GGA-PBEsol gives the (100) facet of BiSbSe3 (No. 62) (17.4 Å film) an electron affinity of 4.32 eV.

GGA-PBEsol predicts that lead on the titanium site (Pb_Ti) in ordered Zr0.5Ti0.5N (No. 166) (1 in 7) has a substitutional energy of 7.98 eV.